Computed values

HfWCN (P3m1), neutral C vacancy, 36-atom cell, from the pure elements | PET-OMat-S (machine-learned potential) | formation energy: 2.69 eV